{"compound": "HMo2N", "space_group": "R-3m", "method": "PBEsol", "enthalpy of formation [eV per atom]": -0.37}
{"compound": "Li2LuNi", "space_group": "Cmcm", "method": "PBEsol", "enthalpy of formation [eV per atom]": -0.18}
{"compound": "CsO8ScW2", "space_group": "P-3m1", "method": "r2SCAN+rVV10", "enthalpy of formation [eV per atom]": -2.71}
{"compound": "Th2PaPt4", "space_group": "P1", "method": "r2SCAN", "enthalpy of formation [eV per atom]": -1.21}
{"compound": "YBiXe2F6", "space_group": "Fm-3m", "method": "r2SCAN", "enthalpy of formation [eV per atom]": -2.63}
{"compound": "P3Pa3Pt2", "space_group": "R3m", "method": "r2SCAN", "enthalpy of formation [eV per atom]": -1.28}
{"compound": "InMg3S4", "space_group": "P4/mmm", "method": "r2SCAN+rVV10", "enthalpy of formation [eV per atom]": -1.37}
{"compound": "CdI6In4", "space_group": "P4/mnc", "method": "r2SCAN+rVV10", "enthalpy of formation [eV per atom]": -0.57}
{"compound": "BaCdHSb", "space_group": "P-3m1", "method": "r2SCAN", "enthalpy of formation [eV per atom]": -0.75}
{"compound": "Hg2KScTe4", "space_group": "C2/m", "method": "r2SCAN", "enthalpy of formation [eV per atom]": -0.76}
{"compound": "CdLiNaO2", "space_group": "P3m1", "method": "r2SCAN", "enthalpy of formation [eV per atom]": -1.50}
{"compound": "BiCl2CuSe", "space_group": "Cmcm", "method": "r2SCAN+D4", "enthalpy of formation [eV per atom]": -0.73}
{"compound": "Br2Ge4InSe", "space_group": "P-3m1", "method": "r2SCAN+rVV10", "enthalpy of formation [eV per atom]": -0.37}
{"compound": "B2Co2Nd", "space_group": "P21/c", "method": "r2SCAN", "enthalpy of formation [eV per atom]": -0.41}
{"compound": "AgRbTe", "space_group": "Pmma", "method": "HSE06+D3", "enthalpy of formation [eV per atom]": -0.64}
{"compound": "CuSnTh", "space_group": "P-6m2", "method": "PBEsol", "enthalpy of formation [eV per atom]": -0.45}
{"compound": "NiPb2Pd3Tm2", "space_group": "Pn-3m", "method": "PBEsol", "enthalpy of formation [eV per atom]": -0.60}
{"compound": "bismuth monochloride (BiCl)", "space_group": "C2/m", "method": "PBE+D3", "enthalpy of formation [eV per atom]": -0.71, "experiment": "BiCl (phase not stated): formation enthalpy -31.2 kcal/mol (single crystal, 298 K)"}
{"compound": "lithium metatitanate (Li2TiO3)", "space_group": "Immm", "method": "r2SCAN", "enthalpy of formation [eV per atom]": -2.84, "experiment": "Li2TiO3 (C2/c): formation enthalpy -1670.7 kJ/mol (298.15 K)"}
{"compound": "Cd4Sr", "space_group": "I4/mmm", "method": "r2SCAN", "enthalpy of formation [eV per atom]": -0.28}
{"compound": "AsCsHg", "space_group": "Cmcm", "method": "r2SCAN+rVV10", "enthalpy of formation [eV per atom]": -0.43}
{"compound": "yttrium dialuminide (YAl2)", "space_group": "P63/mmc", "method": "r2SCAN", "enthalpy of formation [eV per atom]": -0.56, "experiment": "YAl2 (Fd-3m): formation enthalpy -151 kJ/mol (298 K)"}
{"compound": "As2CsPdTl", "space_group": "Imma", "method": "r2SCAN", "enthalpy of formation [eV per atom]": -0.34}
{"compound": "Li2SiZn3", "space_group": "P63/mmc", "method": "PBE", "enthalpy of formation [eV per atom]": -0.16}